Calculated properties

Within DFT-r2SCAN, VIr (I4_1/amd) (at the lattice parameters of TaIr) is found to have a (ρλ)_ab of 10.48 10⁻¹⁶ Ω m² and a product of resistivity and electron mean free path along the c direction of 11.07 10⁻¹⁶ Ω m².

Pt2InSn (P4/mmm) was studied in DFT-PBEsol, where its (ρλ)_ab equals 10.65 10⁻¹⁶ Ω m² and its product of resistivity and electron mean free path along the c direction equals 10.59 10⁻¹⁶ Ω m².

Within DFT-PBEsol, BaRhIrSn2 (I-4m2) is found to have a (ρλ)_ab of 29.78 10⁻¹⁶ Ω m², a product of resistivity and electron mean free path along the c direction of 18.89 10⁻¹⁶ Ω m², a νH of 0.280, a speed of sound (longitudinal, polycrystalline) of 3.713 km/s, a polycrystalline transverse sound velocity of 2.051 km/s and a θD from elastic constants of 238.1 K.

Within DFT-PBEsol, Ru2Cu3 (I4/mmm) is found to have a (ρλ)_ab of 4.226 10⁻¹⁶ Ω m², a product of resistivity and electron mean free path along the c direction of 20.50 10⁻¹⁶ Ω m² and a νH of 0.374.

Within DFT-PBEsol, yttrium monotelluride (P4/nmm) is found to have a (ρλ)_ab of 15.02 10⁻¹⁶ Ω m² and a product of resistivity and electron mean free path along the c direction of 29.96 10⁻¹⁶ Ω m².

Within DFT-PBEsol, TiZnB (P-3m1) is found to have a (ρλ)_ab of 14.01 10⁻¹⁶ Ω m², a product of resistivity and electron mean free path along the c direction of 40.25 10⁻¹⁶ Ω m², a νH of 0.290, a speed of sound (longitudinal, polycrystalline) of 6.294 km/s, a polycrystalline transverse sound velocity of 3.425 km/s and a θD from elastic constants of 494.2 K.

Within DFT-PBEsol, CaRhN (P4/mmm) is found to have a (ρλ)_ab of 36.36 10⁻¹⁶ Ω m² and a product of resistivity and electron mean free path along the c direction of 4.228 10⁻¹⁶ Ω m².

Ti4HfRu (P4/mmm) was studied in DFT-PBEsol, where its (ρλ)_ab equals 7.386 10⁻¹⁶ Ω m², its product of resistivity and electron mean free path along the c direction equals 19.91 10⁻¹⁶ Ω m², its νH equals 0.302, its speed of sound (longitudinal, polycrystalline) equals 5.300 km/s, its polycrystalline transverse sound velocity equals 2.824 km/s and its θD from elastic constants equals 368.3 K.

Within DFT-PBEsol, SrCaCu2Si2 (P4mm) is found to have a (ρλ)_ab of 11.37 10⁻¹⁶ Ω m², a product of resistivity and electron mean free path along the c direction of 68.15 10⁻¹⁶ Ω m², a νH of 0.247, a speed of sound (longitudinal, polycrystalline) of 4.845 km/s, a polycrystalline transverse sound velocity of 2.810 km/s and a θD from elastic constants of 342.4 K.

Ti2PdN (R-3m) was studied in DFT-PBEsol, where its (ρλ)_ab equals 10.05 10⁻¹⁶ Ω m², its νH equals 0.314, its speed of sound (longitudinal, polycrystalline) equals 6.642 km/s, its polycrystalline transverse sound velocity equals 3.462 km/s and its θD from elastic constants equals 498.0 K.

YHfCu2 (P4/mmm) (on the lattice of YHfZn2) was studied in DFT-r2SCAN, where its (ρλ)_ab equals 10.49 10⁻¹⁶ Ω m² and its product of resistivity and electron mean free path along the c direction equals 26.73 10⁻¹⁶ Ω m².

Within DFT-PBEsol, NiCo2Si2 (P3m1) is found to have a (ρλ)_ab of 8.405 10⁻¹⁶ Ω m², a product of resistivity and electron mean free path along the c direction of 16.81 10⁻¹⁶ Ω m², a νH of 0.322, a speed of sound (longitudinal, polycrystalline) of 7.037 km/s, a polycrystalline transverse sound velocity of 3.604 km/s and a θD from elastic constants of 532.2 K.

Pd2CuSn (P4/mmm) was studied in DFT-r2SCAN, where its (ρλ)_ab equals 13.23 10⁻¹⁶ Ω m² and its product of resistivity and electron mean free path along the c direction equals 7.139 10⁻¹⁶ Ω m².

Within DFT-PBEsol, TaPd2Ga (P4/mmm) is found to have a (ρλ)_ab of 7.784 10⁻¹⁶ Ω m², a νH of 0.351, a speed of sound (longitudinal, polycrystalline) of 4.725 km/s, a polycrystalline transverse sound velocity of 2.263 km/s and a θD from elastic constants of 307.4 K.

Within DFT-PBEsol, CaScP (P4/nmm) is found to have a (ρλ)_ab of 18.81 10⁻¹⁶ Ω m², a product of resistivity and electron mean free path along the c direction of 27.04 10⁻¹⁶ Ω m², a νH of 0.221, a speed of sound (longitudinal, polycrystalline) of 6.327 km/s, a polycrystalline transverse sound velocity of 3.788 km/s and a θD from elastic constants of 450.0 K.

Within DFT-r2SCAN, NbMoRhAl (P4mm) is found to have a (ρλ)_ab of 8.765 10⁻¹⁶ Ω m² and a product of resistivity and electron mean free path along the c direction of 14.97 10⁻¹⁶ Ω m².